DFT results

formula, space group, case, theory, remark, total spin magnetic moment of the cell [Bohr magnetons], largest single-site spin moment (m_max) [Bohr magnetons]
SnC, P63mc, "neutral C vacancy (site 4 of 4), 48-atom cell", PBEsol, doubtful, 0.246, 0.021
calcite-type magnesium carbonate, -, "point defect B_C, 25% B substitution", MS2, -, 1, 0.285
GaAl2N3, #8, "point defect V_N^× (site 1 of 6), 36-atom supercell", r2SCAN, -, 0.999, 0.157
GeSb4Te4, #164, "point defect V_Sb^× (3-fold site), 36-atom supercell", PBE, "doubtful: the moment doesn't fit the electron count, so bands are partly filled on this k-mesh", 1.225, 0.110